{"formula": "clean TiO2-terminated (001) surface of tetragonal SrTiO3", "case": "etch step CF4(g) → CF2 (on 1 O) + 2 F (each on 1 Ti) (CF4 breaking its C-F bond), 1.21 nm² cell", "xc": "ωB97M-V//r2SCAN+rVV10", "remark": "not checked against measurements", "energy barrier from the adsorbed state [eV]": 2.26, "E_TS − E_separated reactants [eV]": 1.93, "reverse activation barrier, E_a,rev [eV]": 4.12, "largest cumulative energy rise between any state and a later one on the reaction pathway [eV]": 2.26}
{"formula": "otherwise clean Si(001)-2×1, with its top layer of Ge", "case": "reaction PH2* → PH* + H* (decomposition of an adsorbed fragment; the group's H moves to a surface Ge atom that is two bonds from its site, and its P atom bonds to a surface Ge atom that is two bonds from its site) at the two atoms of one dimer (Ge-PH2 and Ge-H), 2.36 nm² cell", "xc": "r2SCAN+rVV10", "remark": "this method missed its lab check on barriers; a spin crossing wasn't calculated; a state with two lone dangling bonds may have a lower, spin-polarized form", "forward activation energy [eV]": 1.16, "barrier for the reverse reaction [eV]": 0.81}
{"formula": "clean Ge(001)-2×1", "case": "reaction SiHCl3(g) → SiCl3* + H* (dissociative adsorption) at neighbouring atoms of two dimers in one row (bare Ge and bare Ge), 2.56 nm² cell", "xc": "rev-vdW-DF2//r2SCAN+rVV10", "remark": "r2SCAN+rVV10 missed its lab check on barriers", "energy barrier measured from the adsorbed state [eV]": 0.42, "E_TS − E(separated reactants) [eV]": 0.04, "barrier for the reverse reaction [eV]": 1.28, "max(E_j − E_i) over all states i and later states j of the reaction path [eV]": 0.42}
{"formula": "clean tungsten (110) surface", "case": "reaction Mo(NMe2)4 → C8H23MoN4* + H* (by C-H scission; Mo(NMe2)4 = tetrakis(dimethylamido)molybdenum), 1.13 nm² cell", "xc": "r2SCAN+rVV10", "remark": "this method missed its lab check on barriers; a lower, reacted state exists; other bonds change too; the adsorbed molecule has a nearly broken bond", "reaction barrier from the adsorbed state [eV]": 0.47}
{"formula": "clean (110) surface of copper", "case": "etch step SF6(g) → 2 F (each on 2 Cu) + SF4 (on 1 Cu), where the SF4 is held only through its F, with no bond from its S to the surface (SF6 breaking its S-F bond), 1.08 nm² cell", "xc": "RPBE//r2SCAN+rVV10", "remark": "not checked against measurements", "energy barrier from the adsorbed state [eV]": 0.20, "E_TS − E_separated reactants [eV]": 0.40, "reverse activation barrier, E_a,rev [eV]": 2.60, "largest cumulative energy rise between any state and a later one on the reaction pathway [eV]": 0.40}
{"formula": "hydrogen-covered silicon (001)-2×1 surface with its in-plane lattice parameter changed by +1.5%", "case": "reaction H* + H* → H2(g) (recombinative desorption) at neighbouring atoms of two dimers in one row (Si-H and Si-H), 2.44 nm² cell", "xc": "HSE06-D3(BJ)//r2SCAN+rVV10", "remark": "r2SCAN+rVV10 missed its lab check on barriers", "forward activation energy [eV]": 2.32, "reverse activation energy from the adsorbed products [eV]": 0.09, "overall reaction barrier, maximum energy rise from any state to a subsequent state, including product desorption [eV]": 2.32}
{"formula": "amorphous Si3N4 with surface densities of 4.3 NH2 and 4.3 NH per nm²", "case": "reaction NH2* + EtSH → SEt* + NH3 (EtSH = ethanethiol), 1.16 nm² cell", "xc": "ωB97M-V//r2SCAN+rVV10", "remark": "r2SCAN+rVV10 missed its lab check on barriers; its edge-sharing tetrahedra may be unusually reactive; one patch of a glass that a learned potential made; the slab has a lower form", "reaction barrier from the adsorbed state [eV]": 1.12, "energy of the transition state with respect to the separated reactants [eV]": 0.48}
{"formula": "Al3O3N (amorphous)", "case": "reaction Al-N + H2O → Al-OH + H-N of one molecule with one Al-N bond, at one 1.87 Å bond picked for a low transition state, with the attacked Al bonded to 3 O and 1 N, and the leaving N to 4 Al at angles of 87°, 116° and 129° to the bond", "xc": "PBE0-D3(BJ) on r2SCAN+rVV10 geometries", "remark": "barely checked against measurements; a learned potential made the glass; other bonds change too; probably about 0.2 eV too low, to judge by coupled cluster on molecules; the search is unsure in glasses with a metal; includes the molecule's move from another atom, where it may react more easily; the attacked bond doesn't fully break", "barrier height from the molecule's lowest-energy configuration adjacent to the bond [eV]": 0.49}
{"formula": "NiCl2 (10-14)", "case": "ligand transfer Cl* + Si(CH3)3(NMe2) → NMe2* + SiCl(CH3)3, which hands NMe2 to a top Ni atom (originally bonded to 5 Cl), 1.44 nm² cell", "xc": "RPBE//r2SCAN+rVV10", "remark": "r2SCAN+rVV10 missed its lab check on barriers; its electronic state is in doubt", "energy barrier from the adsorbed state [eV]": 1.66, "E_TS − E_separated reactants [eV]": 1.91, "reverse activation energy from the adsorbed products [eV]": 0.72}
{"formula": "hydroxylated α-Al2O3(0001), with 15.3 bridging OH per nm²", "case": "reaction O-H* + ZrCl4 → O-ZrCl3* + HCl (first ligand exchange), 1.37 nm² cell", "xc": "ωB97M-V//r2SCAN+rVV10", "remark": "r2SCAN+rVV10 missed its lab check on barriers", "energy barrier measured from the adsorbed state [eV]": 1.28, "E_TS − E(separated reactants) [eV]": -1.59}
{"formula": "clean molybdenum (110) surface", "case": "reaction RuCp2 → Ru(C5H5)* + C5H5* (RuCp2 = bis(cyclopentadienyl)ruthenium), 1.12 nm² cell", "xc": "RPBE//r2SCAN+rVV10", "remark": "r2SCAN+rVV10 missed its lab check on barriers; a higher saddle may lie on the way; crowded by its periodic images; the adsorbed molecule has a nearly broken bond", "reaction barrier from the adsorbed state [eV]": 0.75}
{"formula": "TiN(111), with a full layer of O in the places of the next N, and H on one O in three, carrying the product of O-H* + RuO4 → O* and (RuO4·H)*", "case": "reaction RuO3(OH)* + H2 → RuHO2(OH)2*, 0.93 nm² cell", "xc": "r2SCAN+rVV10", "remark": "not checked against measurements; a structure isn't fully relaxed; includes a rearrangement of the surface; the adsorbed molecule has a nearly broken bond; the reference surface relaxed to a lower form", "reaction barrier from the adsorbed state [eV]": 1.09}